Formula	Symmetry	Method	Result
In$_5$As$_3$S$_3$	Cm	r²SCAN	K$_0$ 37 GPa
Cu9(PO4)8	P-1	r2SCAN+U	shear modulus μ 34 GPa; Young's modulus of elasticity 83 GPa